Simulation summary

formula & space group & case & theory & result \\
\hline
Sn$_2$Te$_3$ & #166 & -1.5% biaxial strain in the (0001) plane & rVV10 & a-axis length 4.289 Å; c-axis lattice parameter 62.91 Å; calculated density 6.166 g/cm3; average distance from each atom to its closest neighbor 3.027 Å; shortest Sn–neighbor distance in the first coordination shell 2.978 Å; longest center-to-vertex distance in the Sn coordination polyhedron 3.431 Å \\
WBaO$_3$ & #221 & - & GGA-PBEsol & formation energy per atom -2.5 eV atom⁻¹ \\